Crystal & Symmetry & Case & Method & Remark & Result \\
\hline
Cs2OsO2F4 & C2/m & (010) surface, 6.3 Å film & DFT-PBEsol & - & electron affinity χ 3.45 eV \\
Ag3SnSe3 & R-3, No. 148 & neutral Se-on-Sn antisite defect (Se_Sn), 28-atom host supercell, chemical potentials taken from the elemental phases & vdW-DF & doubtful: it includes the strain energy of another functional's geometry & E_f 1.65 eV \\
Cd2Zn3HgS3Se3 & Cm, No. 8 & - & DFT-HSE06 & - & calculated band gap Eg 1.72 eV \\
Pd2CuAl & Pmmm, No. 47 & - & HSEsol & - & density of states within about 0.4 eV of the Fermi energy 0.224 states/eV per atom \\
AuAg4Sn(110) surface & Amm2, No. 38 & d_slab = 7.7 Å & DFT-r2SCAN & doubtful: the cells may differ in a second way, such as a distortion that only some of them made, so their differences needn't come from the stated change & E_vac − EF 4.53 eV \\
CaZnAs(001) surface & C2/m, No. 12 & d_slab = 12.7 Å & DFT-HSE06 & - & calculated minimum direct band gap 1.484 eV \\
Pd4AuIn(100) surface & C2/m, No. 12 & d_slab = 12.6 Å & HISS & - & calculated band gap Eg 0.00 eV \\
Cr2RhN & P-6m2, No. 187 & neutral Cr vacancy defect (Vac_Cr), 36-atom host supercell, chemical potentials taken from the elemental phases & DFT-HSE06 & doubtful: it includes the strain energy of another functional's geometry & E_f 1.71 eV \\
CdZn2Te3 & C2221, No. 20 & Hg substituting for Zn (Hg_Zn) (site 2 of 2), substituted fraction x = 1/8 & DFT-HSE06 & - & substitutional energy 0.68 eV \\
BaTiAs2O8 & C2/m & Si substituting for As, 1 in 8 & DFT-r2SCAN & - & net μ_spin per cell 1 Bohr magnetons; max. atomic spin moment ms 0.589 Bohr magnetons \\
Ta5Nb2 & - & thin (101)-oriented layer, around 10 Å thick, {710} surface in the parent cubic setting & DFT-HSE06 & - & calculated band gap Eg 0.00 eV \\
VMo2NbSe8 & P-6m2, No. 187 & neutral Mo vacancy defect (Va_Mo), 36-atom host supercell, chemical potentials taken from the elemental phases & DFT-HSE06 & doubtful: it includes the strain energy of another functional's geometry & E_f 5.41 eV \\
MgZn5S3Te3 & P3m1, No. 156 & neutral Te vacancy defect (Vac_Te) (site 2 of 3), 36-atom host supercell, chemical potentials taken from the elemental phases & DFT-r2SCAN & - & E_f 3.01 eV \\
PdNb2S6 & C2/m, No. 12 & neutral interstitial Pd (Pd_i), 27-atom host supercell & DFT-HSE06 & - & density of states within about 0.4 eV of the Fermi energy 0.186 states/eV per atom \\
ScRhAs & P-62m, No. 189 & - & MACE-MPA-0 (machine-learned potential) & - & bulk elastic modulus 150 GPa \\
La4Pd2Sn5 & C2/m, No. 12 & Y substituting for La (Y_La) (15-fold site), substituted fraction x = 1/12 & vdW-DF-C09 & - & density of states within about 0.4 eV of the Fermi energy 0.539 states/eV per atom \\